Crystal  Symmetry  Theory  CIE 1976 lightness  CIE a*  CIELAB b* (+ yellow, − blue)  Colour coordinate C* (CIELAB)
tetragonal Sn3Zn4Sr  P4/mmm  r2SCAN  80  0.00  -6  6
monoclinic Zn2Ag8Cu  C2/m  r2SCAN  95  -2  16  16
hexagonal Al9Ru2Ba  P6/mmm  r2SCAN  77  -2  -2  3
tetragonal Pd2VNb  P4/mmm  r2SCAN  81  2  5  5
orthorhombic Nb5Ge  Cmmm  r2SCAN  81  3  5  6
tetragonal Al5Rh4Nb  P4/mmm  r2SCAN  76  2  5  6
Ca4Pd3Ag  Pmm2  r2SCAN  79  1  8  8
trigonal AlNi4La2Si  P-3m1  r2SCAN  78  1  4  4